{"formula": "tetragonal Ru4LaP4", "sg": "P4/mmm", "xc": "r2SCAN", "5d-projected electron count per La site in the occupied bands": 2.0, "mean energy of the filled lanthanum 5d states measured from the Fermi level [eV]": -3.28, "4f-projected electron count per La site in the occupied bands": 0.2, "mean energy of the filled lanthanum 4f states measured from the Fermi level [eV]": -2.11, "4d-projected electron count per Ru site in the occupied bands": 7.4, "mean energy of the filled ruthenium 4d states measured from the Fermi level [eV]": -3.06}
{"formula": "monoclinic Zr2Sc4N3S3", "sg": "C2/c", "xc": "r2SCAN", "3d-projected electron count per Sc site in the occupied bands": 1.7, "mean energy of the filled scandium 3d states measured from the Fermi level [eV]": -3.23, "4d-projected electron count per Zr site in the occupied bands": 2.6, "mean energy of the filled zirconium 4d states measured from the Fermi level [eV]": -3.25, "2p-projected electron count per N site in the occupied bands": 4.2, "mean energy of the filled nitrogen 2p states measured from the Fermi level [eV]": -4.52}
{"formula": "monoclinic Pd3NiTe8", "sg": "C2/m", "xc": "r²SCAN+rVV10", "5p-projected electron count per Te site in the occupied bands": 4.1, "mean energy of the filled tellurium 5p states measured from the Fermi level [eV]": -3.54}
{"formula": "hexagonal InFeLa3S7", "sg": "P6_3", "xc": "r2SCAN", "5d-projected electron count per La site in the occupied bands": 1.7, "4f-projected electron count per La site in the occupied bands": 0.2, "mean energy of the filled lanthanum 4f states measured from the valence band edge [eV]": -2.26, "3d-projected electron count per Fe site in the occupied bands": 6.3, "mean energy of the filled iron 3d states measured from the valence band edge [eV]": -3.23, "5s-projected electron count per In site in the occupied bands": 0.9}
{"formula": "tetragonal Al4Pd3MgY2", "sg": "P-4m2", "xc": "r2SCAN", "4d-projected electron count per Y site in the occupied bands": 2.0, "mean energy of the filled yttrium 4d states measured from the Fermi level [eV]": -2.09, "4d-projected electron count per Pd site in the occupied bands": 9.3, "mean energy of the filled palladium 4d states measured from the Fermi level [eV]": -3.71, "3p-projected electron count per Al site in the occupied bands": 2.4, "mean energy of the filled aluminum 3p states measured from the Fermi level [eV]": -2.64}
{"formula": "tetragonal InPd4Ba2As3", "sg": "P-4m2", "xc": "r2SCAN", "5p-projected electron count per Ba site in the occupied bands": 6.0, "mean energy of the filled barium 5p states measured from the Fermi level [eV]": -13.32, "4d-projected electron count per Pd site in the occupied bands": 9.3, "mean energy of the filled palladium 4d states measured from the Fermi level [eV]": -3.08, "5s-projected electron count per In site in the occupied bands": 1.4, "mean energy of the filled indium 5s states measured from the Fermi level [eV]": -5.49}
{"formula": "orthorhombic WK3OS3Cl", "sg": "Pca2_1", "xc": "r²SCAN+rVV10", "3p-projected electron count per K site in the occupied bands": 6.0, "mean energy of the filled potassium 3p states measured from the valence band edge [eV]": -12.09, "5d-projected electron count per W site in the occupied bands": 4.1, "mean energy of the filled tungsten 5d states measured from the valence band edge [eV]": -3.25, "2p-projected electron count per O site in the occupied bands": 4.7, "mean energy of the filled oxygen 2p states measured from the valence band edge [eV]": -3.30}
{"formula": "orthorhombic Rh3La2Ge5", "sg": "Ibam", "xc": "r2SCAN", "5d-projected electron count per La site in the occupied bands": 2.2, "mean energy of the filled lanthanum 5d states measured from the Fermi level [eV]": -2.75, "4f-projected electron count per La site in the occupied bands": 0.2, "mean energy of the filled lanthanum 4f states measured from the Fermi level [eV]": -1.91, "4d-projected electron count per Rh site in the occupied bands": 8.3, "mean energy of the filled rhodium 4d states measured from the Fermi level [eV]": -2.77}
{"formula": "Tl3AtF2", "sg": "P21/m", "xc": "r²SCAN+rVV10", "6s-projected electron count per Tl site in the occupied bands": 1.8, "mean energy of the filled thallium 6s states measured from the valence band edge [eV]": -3.79, "6p-projected electron count per Tl site in the occupied bands": 0.7, "mean energy of the filled thallium 6p states measured from the valence band edge [eV]": -3.15, "6p-projected electron count per At site in the occupied bands": 5.1, "mean energy of the filled astatine 6p states measured from the valence band edge [eV]": -1.26}
{"formula": "monoclinic InPd2Sr2", "sg": "C2/c", "xc": "r2SCAN", "4d-projected electron count per Pd site in the occupied bands": 9.5, "mean energy of the filled palladium 4d states measured from the Fermi level [eV]": -2.88, "5s-projected electron count per In site in the occupied bands": 1.5, "mean energy of the filled indium 5s states measured from the Fermi level [eV]": -5.53, "5p-projected electron count per In site in the occupied bands": 2.6, "mean energy of the filled indium 5p states measured from the Fermi level [eV]": -2.00}
{"formula": "cubic Zn2CuLa", "sg": "F-43m", "xc": "r2SCAN", "5d-projected electron count per La site in the occupied bands": 3.4, "mean energy of the filled lanthanum 5d states measured from the Fermi level [eV]": -1.96, "4f-projected electron count per La site in the occupied bands": 0.2, "mean energy of the filled lanthanum 4f states measured from the Fermi level [eV]": -1.56, "3d-projected electron count per Cu site in the occupied bands": 9.7, "mean energy of the filled copper 3d states measured from the Fermi level [eV]": -2.73}
{"formula": "orthorhombic Ga2In4Mg5", "sg": "Pbam", "xc": "r2SCAN", "5s-projected electron count per In site in the occupied bands": 1.3, "mean energy of the filled indium 5s states measured from the Fermi level [eV]": -5.52, "5p-projected electron count per In site in the occupied bands": 2.6, "mean energy of the filled indium 5p states measured from the Fermi level [eV]": -3.12, "4s-projected electron count per Ga site in the occupied bands": 1.4, "mean energy of the filled gallium 4s states measured from the Fermi level [eV]": -6.41}
{"formula": "tetragonal OsNpPN", "sg": "P4/nmm", "xc": "r2SCAN", "3p-projected electron count per P site in the occupied bands": 3.3, "mean energy of the filled phosphorus 3p states measured from the Fermi level [eV]": -4.95, "2p-projected electron count per N site in the occupied bands": 3.6, "mean energy of the filled nitrogen 2p states measured from the Fermi level [eV]": -3.46}
{"formula": "tetragonal Pt5RhY8", "sg": "I-4", "xc": "r2SCAN", "4d-projected electron count per Y site in the occupied bands": 2.0, "mean energy of the filled yttrium 4d states measured from the Fermi level [eV]": -2.72, "4d-projected electron count per Rh site in the occupied bands": 8.5, "mean energy of the filled rhodium 4d states measured from the Fermi level [eV]": -2.49, "5d-projected electron count per Pt site in the occupied bands": 9.0, "mean energy of the filled platinum 5d states measured from the Fermi level [eV]": -3.72}
{"formula": "orthorhombic BeNaN", "sg": "Cmce", "xc": "r2SCAN", "2p-projected electron count per N site in the occupied bands": 4.4, "mean energy of the filled nitrogen 2p states measured from the valence band edge [eV]": -2.05}
{"formula": "Ba2Cu2IrO6", "sg": "C2/m", "xc": "r²SCAN+U", "5p-projected electron count per Ba site in the occupied bands": 5.9, "mean energy of the filled barium 5p states measured from the valence band edge [eV]": -12.17, "3d-projected electron count per Cu site in the occupied bands": 9.6, "mean energy of the filled copper 3d states measured from the valence band edge [eV]": -2.68, "5d-projected electron count per Ir site in the occupied bands": 6.2, "mean energy of the filled iridium 5d states measured from the valence band edge [eV]": -4.90}
{"formula": "tetragonal SnZn4Au3La2", "sg": "P-4m2", "xc": "r2SCAN", "5d-projected electron count per La site in the occupied bands": 2.4, "mean energy of the filled lanthanum 5d states measured from the Fermi level [eV]": -2.30, "4f-projected electron count per La site in the occupied bands": 0.2, "mean energy of the filled lanthanum 4f states measured from the Fermi level [eV]": -1.75, "5d-projected electron count per Au site in the occupied bands": 9.7, "mean energy of the filled gold 5d states measured from the Fermi level [eV]": -4.92}
{"formula": "Sr2Au4Zn3Ge", "sg": "P-4m2", "xc": "r2SCAN", "5d-projected electron count per Au site in the occupied bands": 9.8, "mean energy of the filled gold 5d states measured from the Fermi level [eV]": -4.93, "3d-projected electron count per Zn site in the occupied bands": 10, "mean energy of the filled zinc 3d states measured from the Fermi level [eV]": -7.59, "4s-projected electron count per Ge site in the occupied bands": 1.7, "mean energy of the filled germanium 4s states measured from the Fermi level [eV]": -8.55}
{"formula": "rhombohedral Rb2ZrI6O18", "sg": "R-3", "xc": "r2SCAN", "2p-projected electron count per O site in the occupied bands": 4.9, "mean energy of the filled oxygen 2p states measured from the valence band edge [eV]": -2.19}
{"formula": "monoclinic PrLaCs2Se4", "sg": "P2/m", "xc": "r²SCAN+rVV10", "5p-projected electron count per Cs site in the occupied bands": 6.0, "mean energy of the filled cesium 5p states measured from the valence band edge [eV]": -7.91, "5d-projected electron count per La site in the occupied bands": 1.7, "4f-projected electron count per La site in the occupied bands": 0.2, "mean energy of the filled lanthanum 4f states measured from the valence band edge [eV]": -0.63, "5d-projected electron count per Pr site in the occupied bands": 1.8}
{"formula": "tetragonal Ga2ZnAgRh4", "sg": "P4/mmm", "xc": "r2SCAN", "4d-projected electron count per Rh site in the occupied bands": 8.5, "mean energy of the filled rhodium 4d states measured from the Fermi level [eV]": -2.13, "4d-projected electron count per Ag site in the occupied bands": 9.7, "mean energy of the filled silver 4d states measured from the Fermi level [eV]": -4.64, "3d-projected electron count per Zn site in the occupied bands": 10, "mean energy of the filled zinc 3d states measured from the Fermi level [eV]": -6.98}
{"formula": "hexagonal SnZnCa", "sg": "P6_3mc", "xc": "r2SCAN", "3d-projected electron count per Zn site in the occupied bands": 10, "mean energy of the filled zinc 3d states measured from the Fermi level [eV]": -7.95, "5s-projected electron count per Sn site in the occupied bands": 1.7, "mean energy of the filled tin 5s states measured from the Fermi level [eV]": -7.94, "5p-projected electron count per Sn site in the occupied bands": 4.2, "mean energy of the filled tin 5p states measured from the Fermi level [eV]": -2.61}
{"formula": "monoclinic PtAgTeO6", "sg": "C2/c", "xc": "r2SCAN", "5p-projected electron count per Te site in the occupied bands": 1.3, "mean energy of the filled tellurium 5p states measured from the valence band edge [eV]": -6.26, "2p-projected electron count per O site in the occupied bands": 4.9, "mean energy of the filled oxygen 2p states measured from the valence band edge [eV]": -3.71}
{"formula": "Ba2Ag7In12", "sg": "P-6", "xc": "r2SCAN", "5p-projected electron count per In site in the occupied bands": 2.2, "mean energy of the filled indium 5p states measured from the Fermi level [eV]": -3.03}